Computed values

At the WC level, Cs2SI2Cl2Br2 [Fmmm] (remark: doubtful: it includes the strain energy of another functional's geometry) shows an excess enthalpy over a mechanical mixture of I4/mmm Cs₂SCl₄Br₂ and I4/mmm Cs₂SI₄Br₂ of -20.52 meV/atom.

According to HISS+SOC, Cs₂SI₃ClBr₂ [Fmm2, #42] (remark: doubtful: it includes the strain energy of another functional's geometry) has an excess enthalpy over a mechanical mixture of I4/mmm Cs₂SCl₄Br₂ and I4/mmm Cs₂SI₄Br₂ of 11.72 meV/atom.